| Crystal | Case | Functional | Remark | top zone-centre optical mode [cm^-1] |
|---|---|---|---|---|
| PtSSe | 2D form | GFN1-xTB (tight binding) | without LO-TO splitting | 298 |